{"formula": "N at the coincidence interface of Rh(111) with N-terminated wurtzite AlN(000-1)", "case": "one solute atom per 0.75 nm², matched at 4:3 surface cells, rotated by 30°, AlN strained by -0.1% and -0.1%", "xc": "r²SCAN", "remark": "not checked against measurements; an idealized interface, with no sites tried inside the AlN", "segregation energy at the most stable site, relative to an interstitial site in bulk Rh (negative = favorable segregation) [eV]": -0.63}
{"formula": "interfacial N in the Rh(111)/SiO2(0001) coincidence interface (crystalline SiO2, α-quartz structure, O-terminated)", "case": "one solute atom per 0.81 nm², matched at 13:4 surface cells, rotated by 13.9°, SiO2 strained by -1.5% and -1.5%", "xc": "r²SCAN", "remark": "not checked against measurements; an idealized interface, with no sites tried inside the SiO2", "segregation energy at the most stable site, relative to an interstitial site in bulk Rh (negative = favorable segregation) [eV]": -0.96}
{"formula": "nitrogen at the coincidence-lattice interface of rhodium (111) with the tantalum-terminated (0001) face of WC-type TaN", "case": "one solute atom per 1.00 nm², matched at 16:13 surface cells, rotated by 13.9°, TaN strained by 1.5% and 1.5%", "xc": "GGA-PBEsol", "remark": "not checked against measurements; an idealized interface, with no sites tried inside the TaN", "segregation energy at the most stable site, relative to an interstitial site in bulk Rh (negative = favorable segregation) [eV]": -2.10}
{"formula": "N at the Σ9 (221)[1-10] symmetric tilt grain boundary in fcc Rh", "case": "one solute atom per 0.87 nm²", "xc": "GGA-PBEsol", "remark": "the same calculation in r2SCAN missed its lab check", "segregation energy at the most stable site, relative to an interstitial site in bulk Rh (negative = favorable segregation) [eV]": -1.09}
{"formula": "interfacial C in coherently matched Rh(111)/Ru(0001)", "case": "most stable interstitial site, one solute atom per 0.75 nm², matched at 1:1 surface cells, rotated by 0°, Ru strained by -0.6% and -0.6%", "xc": "r²SCAN", "remark": "not checked against measurements; an idealized interface, with no sites tried inside the Ru", "ΔE_seg from a bulk Rh interstitial site (negative = attractive) [eV]": -0.08}
{"formula": "carbon at the coincidence-lattice interface of rhodium (111) with the (0001) face of β-phase Si3N4", "case": "one solute atom per 1.56 nm², matched at 25:3 surface cells, rotated by 30°, Si3N4 strained by 2% and 2%", "xc": "r²SCAN", "remark": "not checked against measurements; an idealized interface, with no sites tried inside the Si3N4", "segregation energy at the most stable site, relative to an interstitial site in bulk Rh (negative = favorable segregation) [eV]": -0.89}